formula & symmetry & case & functional & result \\
\hline
Co2HoGe2(001) surface & I4/mmm & terminated by a half layer of Ho, with Ge beneath & r2SCAN & perpendicular relaxation of the outermost holmium atoms away from the slab's central plane -0.47 Å \\
hexagonal ZrO(10$\bar{1}$1) surface & P$\bar{6}$2m & terminated by O over Zr & r2SCAN & perpendicular relaxation of the outermost oxygen atoms away from the slab's central plane -0.19 Å \\
trigonal Y$_2$BaS$_3$(10$\bar{1}$0) surface & P$\bar{3}$m1 & terminated by half a layer of BaS over YS & r2SCAN & perpendicular relaxation of the outermost sulfur atoms away from the slab's central plane -0.15 Å; perpendicular relaxation of the outermost barium atoms away from the slab's central plane 0.15 Å \\
tetragonal PdSrSi$_3$(100) surface & I4mm & terminated by PdSrSi3 over PdSrSi3 & r2SCAN & perpendicular relaxation of the outermost strontium atoms away from the slab's central plane 0.02 Å; perpendicular relaxation of the outermost palladium atoms away from the slab's central plane -0.16 Å \\
Ga2AlN3 & Imm2 & (010) surface, ending in GaN over AlN & r2SCAN & perpendicular relaxation of the outermost nitrogen atoms away from the slab's central plane 0.00 Å; perpendicular relaxation of the outermost gallium atoms away from the slab's central plane -0.21 Å \\
orthorhombic InPtCa(210) surface & Pnma & terminated by Pt over Ca & r2SCAN & perpendicular relaxation of the outermost platinum atoms away from the slab's central plane -0.36 Å \\
BiOS & I4/mmm & (103) surface, ending in O over S & r2SCAN+rVV10 & perpendicular relaxation of the outermost oxygen atoms away from the slab's central plane -0.17 Å \\
2H-ScCuO$_2$(10$\bar{1}$1) surface & P6$_3$/mmc & terminated by half a layer of Sc over O & r2SCAN & perpendicular relaxation of the outermost scandium atoms away from the slab's central plane -0.30 Å \\
orthorhombic Rh$_5$Eu$_2$B$_4$(010) surface & Fmmm & terminated by half a layer of Eu$_2$Rh over 2 B & r2SCAN & perpendicular relaxation of the outermost europium atoms away from the slab's central plane -0.04 Å; perpendicular relaxation of the outermost rhodium atoms away from the slab's central plane -0.10 Å \\
orthorhombic Ag$_2$Ca(011) surface & Imma & terminated by CaAg over Ag & r2SCAN & perpendicular relaxation of the outermost silver atoms away from the slab's central plane -0.14 Å; perpendicular relaxation of the outermost calcium atoms away from the slab's central plane -0.09 Å \\
orthorhombic ZnTmCsTe$_3$(010) surface & Cmcm & terminated by Cs over 2 Te & r2SCAN+rVV10 & perpendicular relaxation of the outermost cesium atoms away from the slab's central plane -0.37 Å \\
AgHgPS4 & Pc & (010) surface, ending in S over HgS & r2SCAN & perpendicular relaxation of the outermost sulfur atoms away from the slab's central plane -0.02 Å \\